Calculated properties

crystal & symmetry & case & observed & functional & remark & result \\
\hline
ScIn & P4/mmm & - & - & r²SCAN+rVV10 & - & net magnetic moment 0.00 μB per atom \\
monoclinic Sc5N4 & C2/m & - & - & r²SCAN & - & net magnetic moment 0.00 μB per atom \\
triclinic Ac2Sn3 & P-1 & - & - & r²SCAN & - & density 8.07 g/cm³; energy above competing phases -7 meV/atom; cohesive energy 4.12 eV/atom; states at Fermi level 0.42 per eV per atom \\
orthorhombic MnRh6In5 & Cmmm & - & - & r²SCAN & - & mean energy of a set of vacancies 1.01 eV \\
γ-In2Se3 & P61 & - & - & derived from HSE06, and from the study of doping limits (r²SCAN, against HSE06's band edges) & - & span between the two doping limits 1.73 eV \\
K2SrP4O12 & I-4 & - & density = 2.838 g/cm³ (tetragonal, X-ray diffraction) & r²SCAN & - & density 2.84 g/cm³; energy above competing phases -13 meV/atom; cohesive energy 5.29 eV/atom \\
orthorhombic La2TlN & Cmcm & (151) surface plane & - & r²SCAN & - & surface energy 0.82 J/m² \\
monoclinic Sc4Te3S2 & C2/m & - & - & r²SCAN & - & net magnetic moment 0.00 μB per atom \\
GdDyC4 & Cmmm & - & - & GGA-PBEsol & 4f moments left out & largest atomic moment 6.79 μB; magnetisation 0.00 T; size of the spin polarisation at Fermi level 0.00 %; lead of parallel spins over the best other order -5 meV per magnetic atom \\
orthorhombic Pt15RuSe16 & Fmmm & - & - & r²SCAN & - & bulk modulus 115 GPa \\
tetragonal HfTaGe & I4/mmm & - & - & r²SCAN+rVV10 & - & density 13.24 g/cm³; energy above competing phases 10 meV/atom; cohesive energy 7.02 eV/atom; states at Fermi level 0.38 per eV per atom \\
rhombohedral HoBiSe3 & R3m & - & - & HSE & 4f levels left out & calculated band gap 1.58 eV \\